Simulation summary

HSE06 ΔSCF on r2SCAN geometries predicts that an In atom (neighbours O at 2.13, 2.14, 2.14, 2.23 and 2.29 Å; H at 1.90 Å; nearest metal Zn at 2.99 Å; 1.9 Å from the defect) at interstitial H (charge -1; as H on metal; nearest metals In at 1.9 Å, In at 1.9 Å, Ga at 3.2 Å, Ga at 3.2 Å and Zn at 3.3 Å) in amorphous InGaZnO4 of low density (4.75 g/cm³) (remark: not checked against measurements; a learned potential made the glass; usually not the lowest form at this charge; includes a lasting rearrangement of the glass; without the cell's charged background, about 0.2 eV higher per unit of positive charge) has an In 3d XPS binding energy shift vs. the mean over In atoms in the defect-free film of -0.28 eV.

r2SCAN+rVV10//rev-vdW-DF2 gives the conversion of adsorbed (CH3)2NNH2 and adsorbed oxygen into adsorbed CH3N(CH2)NH2 and adsorbed OH on Ru(0001) (remark: the same calculation in rev-vdW-DF2 missed its lab check) an activation barrier from reactants adsorbed at infinite separation of 1.40 eV.

CCSD(T)//ωB97X-D3(BJ) predicts that electron attachment to an isolated Ta(NH2)4 molecule with dissociation into neutral Ta(NH2)3 and the NH2⁻ anion (remark: not checked against measurements) has a 0 K thermochemical threshold energy of 3.13 eV.

RPBE//rev-vdW-DF2 predicts that MoO2Br2* dissociation to MoO2Br* + Br* on NH/Mo(110) with 10.7 NH species/nm² (1.12 nm² cell) (remark: the barrier may be far too high, as the path may not begin at the reactant's lowest pose; the saddle has no imaginary mode on a rigid slab; the layer rearranges into a higher form than its reference, and a lower one may exist) has a saddle-point energy with respect to the gaseous reactant of 0.35 eV and a coverage-induced shift of the transition-state energy from its clean-surface value, both relative to the gas phase of 3.41 eV.

r2SCAN molecular dynamics gives one impact of a neutral 15 eV Ar atom on clean Si(100)-p(2×2) with buckled dimers (incident along the normal, aimed at a point 0.1 Å from the highest Si atom, on a line that passes 0.10 Å from Si at the top and 1.82 Å from Si 1.4 Å below the top, slab at 0 K) (remark: not checked against measurements; one trajectory, not a mean) a number of the slab's bonds left broken (between the atoms that remain, after relaxing) of 1 and a number of new bonds in the slab (between the atoms that remain, after relaxing) of 4.

rev-vdW-DF2//r2SCAN+rVV10 predicts that the reaction Ga* + 3 F* + 2 HCl(g) → GaFCl2(g) + 2 HF(g) at the added Ga atom (originally bonded to 6 F) on GaF3 (01-12) with one GaF3 unit added (2.01 nm² cell) (remark: r2SCAN+rVV10 missed its lab check on which materials etch) has a ΔE_rxn per atom removed (overall reaction) of 1.39 eV.

DFT (r2SCAN) gives a Ga atom (bonded to 4 O; 3.91 Å from the defect) at an O vacancy (charge +2; the missing O was bonded to 2 Ga and 2 Zn; nearest metals Ga at 2.1 Å, Zn at 2.4 Å, Zn at 2.8 Å, Ga at 3.0 Å and Zn at 3.4 Å) in amorphous Ga-Zn-O with Ga:Zn = 1:2 (remark: such values missed their lab check; a learned potential made the glass; includes a lasting rearrangement of the glass) a ⁷¹Ga quadrupolar coupling constant C_Q of 23.7 MHz and an asymmetry parameter of the nuclear quadrupole interaction of 0.49.

PBEsol on HSE06 geometries predicts that substitutional lithium on the gallium site in gallium(III) nitride (charge 0, spin 1, about Cs symmetry, nucleus: N with 3 Ga at 1.95 Å and 1 Li at 2.33 Å, with the most spin, mean of 2 alike) has a ¹⁴N isotropic hyperfine coupling constant of 7.14 MHz, a ¹⁴N anisotropic hyperfine constant b (A∥ = a + 2b) of 10.5 MHz, an e²Qq/h (¹⁴N) of 1.51 MHz and a spin density integrated over the atom's Voronoi cell of 0.479 electrons.

B3LYP-D4/C-PCM predicts that the second transition state in the aqueous cleavage of the Si-O bond of Si(CH3)3-OSiH3 (a cluster model of a low-k organosilicate) by OH⁻ with N(CH3)4⁺ (3 further explicit waters, etchant at 1 mol/L, its parts already together, associative path; at this point: Si-O breaks) has an interatomic distance r(Si-O) for the bond to the departing group of 2.412 Å and a magnitude of the imaginary wavenumber of 108 1/cm.

optB88-vdW//rev-vdW-DF2 predicts that the surface reaction HCO* → CO* + H* on the Si-terminated MnP-type RhSi(011) surface (axes b < a < c) (remark: not checked against measurements) has a reaction energy E_rxn, non-interacting separate adsorbates of -0.27 eV.

RPBE//rev-vdW-DF2 gives Ti(cyclo[CCHCHCHCHCH])(C6H6) adsorbed on N/Ti-terminated TiN(100) (remark: the same calculation in rev-vdW-DF2 missed its lab check) an E_form (ref. Ti(s), CH4(g), H2(g)) of 15.24 eV.

HSE06 (partly with r2SCAN force constants) + T-matrix and Boltzmann transport gives substitutional antimony on the arsenic site in indium(III) arsenide (neutral, 1e20 defects/cm³) (remark: the same calculation in r2SCAN missed its lab check) a phonon thermal conductivity at 300 K with mean free paths limited to 20 nm by boundary scattering of 3.24 W m⁻¹ K⁻¹, a phonon thermal conductivity at 300 K with mean free paths limited to 100 nm by boundary scattering of 7.14 W m⁻¹ K⁻¹ and a phonon thermal conductivity at 300 K with mean free paths limited to 1000 nm by boundary scattering of 14.7 W m⁻¹ K⁻¹.